Formula & Functional & Remark & Result \\
\hline
step in which adsorbed Al(CH3)2 and adsorbed CuI react to give adsorbed Al(CH3)2I and adsorbed Cu on Al-terminated θ-CuAl2(001) & rev-vdW-DF2 & - & stretched Cu-I bond length in the TS geometry (bond breaking) 4.21 Å; r(Al···I) of the newly forming bond in the transition structure 2.64 Å; absolute value of the transition-state imaginary frequency, frozen slab 15 cm^-1; net Bader charge of the adsorbate at the transition state -1.25 e; E_ZPE(TS) − E_ZPE(IS) 0.00 eV \\
reaction CuI* + Si(CH3)3* → Cu* + SiI(CH3)3* on Cu(111) & rev-vdW-DF2 & close to its periodic image, so may depend on the cell's size; the saddle is only one stage's, and another may be higher; DFT didn't follow the whole path & stretched Cu-I bond length in the TS geometry (bond breaking) 2.71 Å; r(I···Si) of the newly forming bond in the transition structure 3.03 Å; absolute value of the transition-state imaginary frequency, frozen slab 112 cm^-1; net Bader charge of the adsorbate at the transition state -0.01 e; E_ZPE(TS) − E_ZPE(IS) -0.01 eV \\